free-standing (110) slab of polar orthorhombic (Pca21) HfO₂ with 12 cation layers, polar axis ∥ c, adsorbate-free by r²SCAN+rVV10 (remark: not checked against measurements) → mean bond length in cation plane 1 from each surface, averaged over both sides 2.061 Å, mean bond length in cation plane 2 from each surface, averaged over both sides 2.126 Å, mean bond length in cation plane 3 from each surface, averaged over both sides 2.126 Å, mean bond length in cation plane 4 from each surface, averaged over both sides 2.131 Å, mean bond length in cation plane 5 from each surface, averaged over both sides 2.131 Å, mean bond length in cation plane 6 from each surface, averaged over both sides 2.131 Å
free-standing (100) slab of polar orthorhombic (Pca21) Hf₀.₅Zr₀.₅O₂ with 6 cation layers, polar axis along c, alternating Hf/Zr layers, 2 extra O per 26 Å² on each face, bound as peroxide by r²SCAN+rVV10 (remark: not checked against measurements) → bond length averaged over cation layer 1 counting inward from the face toward which the polarization points 2.102 Å, bond length averaged over cation layer 2 counting inward from the face toward which the polarization points 2.125 Å, bond length averaged over cation layer 3 counting inward from the face toward which the polarization points 2.131 Å, bond length averaged over cation layer 4 counting inward from the face toward which the polarization points 2.132 Å, bond length averaged over cation layer 5 counting inward from the face toward which the polarization points 2.128 Å, bond length averaged over cation layer 6 counting inward from the face toward which the polarization points 2.101 Å